Simulation summary

compound & symmetry & system & functional & remark & substitution energy [eV] \\
\hline
Pt$_{2}$S$_{2}$SeTe & P3m1 & substitutional Cl impurity at the Te site (Cl$_\text{Te}$) (site 2 of 2), 1-in-6 replacement & r2SCAN+rVV10 & - & 0.0 \\
Ti2Ru & I4/mmm & Mo substituting for Ti, 1 in 18 & r2SCAN-L & doubtful: it includes the strain energy of another functional's geometry & 0.3 \\
SrZnSb$_{2}$ & P4/nmm & substitutional Ca impurity at the Sr site (Ca$_\text{Sr}$), 1-in-8 replacement & DFT (PBEsol) & - & 0.2 \\
perovskite KFeF$_{3}$ & - & substitutional Ba impurity at the K site (Ba$_\text{K}$), 1-in-8 replacement & WC & doubtful: it includes the strain energy of another functional's geometry & -0.9 \\
BaSe$_{3}$ & Cmcm & substitutional As impurity at the Se site (As$_\text{Se}$) (5-fold site), 1-in-24 replacement & r2SCAN meta-GGA & - & 1.5 \\
NbRuCu & I4mm & substitutional Ti impurity at the Nb site (Ti$_\text{Nb}$), 1-in-9 replacement & r2SCAN+SOC & - & -0.8 \\
Y$_{2}$Sc$_{2}$GaN$_{5}$ & R$\bar{3}$m & substitutional In impurity at the Sc site (In$_\text{Sc}$), 1-in-6 replacement & r2SCAN+rVV10 & - & 4.6 \\
D022 NbPd3 & I4/mmm & Sn substituting for Pd (site 1 of 2), 1 in 27 & r2SCAN meta-GGA & - & 0.2 \\
NiCu$_{8}$Al$_{3}$ & C2 & substitutional Au impurity at the Cu site (Au$_\text{Cu}$) (site 5 of 5), 1-in-32 replacement & BEEF-vdW & doubtful: it includes the strain energy of another functional's geometry & 0.0 \\
InGaBAs$_{3}$ & Imm2 & substitutional Ge impurity at the As site (Ge$_\text{As}$) (next to 2 B), 1-in-15 replacement & DFT (PBEsol) & - & 0.4 \\
skutterudite IrP3 & Im-3 & As substituting for P, 1 in 24 & PET-OMat-S (machine-learned potential) & - & 0.6 \\
ilmenite-type CdSnO$_{3}$ & - & substitutional F impurity at the O site (F$_\text{O}$), 1-in-24 replacement & BLYP & doubtful: it includes the strain energy of another functional's geometry & -1.2 \\
YRu$_{2}$CP & C2/c & substitutional Ca impurity at the Y site (Ca$_\text{Y}$), 1-in-6 replacement & SevenNet-0 (machine-learned potential) & - & 0.9 \\
CaY2Se4 & Imma & Cl substituting for Se (4-fold site), 1 in 32 & HSE06 hybrid DFT & doubtful: it includes the strain energy of another functional's geometry & -0.1 \\
Ba$_{2}$Au$_{4}$ZnGa$_{3}$ & C222 & substitutional Pb impurity at the Ga site (Pb$_\text{Ga}$) (4-fold site), 1-in-9 replacement & vdW-DF-cx & doubtful: it includes the strain energy of another functional's geometry & 0.5 \\
FePd$_{6}$In & P4/mmm & substitutional Cd impurity at the In site (Cd$_\text{In}$), 1-in-4 replacement & r2SCAN meta-GGA & - & 0.7 \\
CdAs$_{2}$ & I4$_{1}$22 & substitutional Ta impurity at the Cd site (Ta$_\text{Cd}$), 1-in-8 replacement & DFT-LDA & doubtful: it includes the strain energy of another functional's geometry & 2.3 \\
In$_{5}$P$_{2}$As$_{3}$ & F222 & substitutional S impurity at the As site (S$_\text{As}$) (site 2 of 2), 1-in-9 replacement & MACE-MPA-0 (machine-learned potential) & - & -0.2 \\
Sr$_{3}$Pt & P312 & substitutional K impurity at the Sr site (K$_\text{Sr}$), 1-in-18 replacement & SevenNet-0 (machine-learned potential) & - & 0.8 \\
majindeite (Mg$_{2}$Mo$_{3}$O$_{8}$) & - & substitutional Sn impurity at the Mg site (Sn$_\text{Mg}$) (6-fold site), 1-in-4 replacement & revTPSS & doubtful: it includes the strain energy of another functional's geometry & 3.5 \\
SnGeBi$_{4}$Te$_{8}$ & - & substitutional Zr impurity at the Bi site (Zr$_\text{Bi}$) (site 2 of 2) in a sheet, 1-in-8 replacement & r2SCAN meta-GGA & - & -1.4 \\
1T-SnSe$_{2}$ & P$\bar{3}$m1 & substitutional Ti impurity at the Sn site (Ti$_\text{Sn}$), 1-in-9 replacement & rev-vdW-DF2 & - & -1.7 \\
LaAu$_{2}$ZnAl$_{2}$ & C2/m & substitutional Cd impurity at the Au site (Cd$_\text{Au}$), 1-in-8 replacement & HSE06 hybrid DFT & - & 1.3 \\
Fe$_{2}$Pd$_{9}$Bi & P4/mmm & substitutional Pt impurity at the Pd site (Pt$_\text{Pd}$) (site 2 of 4), 1-in-18 replacement & SevenNet-l3i5 (machine-learned potential) & - & -0.3 \\
YAgS2 & P2/m & Cu substituting for Ag, 1 in 8 & DFT (PBEsol) & - & -0.1 \\
α-FeSi$_{2}$ & - & substitutional Ni impurity at the Si site (Ni$_\text{Si}$), 1-in-16 replacement & HSE06 hybrid DFT & - & 0.3 \\
Sc2In3GaN6 & Cm & O substituting for N (site 6 of 6), 1 in 24 & DFT (PBEsol) & - & -2.2 \\
LaVO$_{4}$ & P2$_{1}$/c & substitutional S impurity at the O site (S$_\text{O}$) (site 2 of 4), 1-in-16 replacement & DFT (PBEsol) & - & 3.4 \\
MgSb$_{2}$P$_{2}$O$_{10}$ & P1 & substitutional C impurity at the P site (C$_\text{P}$) (site 1 of 2), 1-in-6 replacement & PET-OMat-S (machine-learned potential) & - & 4.5 \\
AgBiSBr$_{2}$ & Cmcm & substitutional P impurity at the S site (P$_\text{S}$), 1-in-6 replacement & rVV10 & doubtful & 1.4 \\
ScRu2CoGa4 & R-3m & Fe substituting for Co, 1 in 4 & DFT (PBEsol) & - & 0.4 \\
Ga$_{3}$Al$_{3}$P$_{5}$As & P2 & substitutional Zn impurity at the Al site (Zn$_\text{Al}$) (next to 1 As and 3 P), 1-in-6 replacement & DFT (PBEsol) & - & 1.3 \\